First-principles data

With r²SCAN, we obtain for the Pt-Ir-Al compound Pt2Ir3Al5 in P4/mmm, No. 123 (lattice parameters set to Pt2Ni3Al5 values) a mean NN distance of 2.547 Å and a mean first-shell distance at the Ir site of 2.677 Å.